Computed values

crystal  space group  functional  compression modulus [GPa]
Ni2PdPt2Fe5  P4/mmm  DFT-PBEsol  219